Simulation summary

crystal, space group, case, functional, result, measured
MgZnO2, P3m1, "Ga(Zn), 1 in 9", r2SCAN meta-GGA, energy of substitution 0.42 eV, -
(111) body-centered cubic tantalum surface, -, 7.6 Å film, DFT (PBEsol), E_surf 3.02 J/m², "Ta (Im-3m): mean surface energy 2.5 J/m² (solid-vapor, at the melting point)"
Pb10S8TeSe, P-1, -, DFT (PBE), mass density 7.462 g/cm3; mean nearest-neighbor separation 2.990 Å; cell parameter a 7.451 Å; cell parameter along the b axis 8.603 Å; cell parameter along the c axis 9.645 Å; mean bond length at the Se site for 6-fold coordination 3.099 Å, -
SiSn, P3m1, "neutral Sn(i), 36-atom cell", DFT (PBE), maximum host-atom displacement 3.547 Å, -